Computed values

atomic N adsorbed on bare hexagonal La2O3(0001), coverage 0.83 per nm²; r²SCAN+rVV10 (remark: a bond of the surface opens); d$_{min}$(N_ads-La_surf): 2.43 Å; d$_{min}$(N_ads-O_surf): 1.33 Å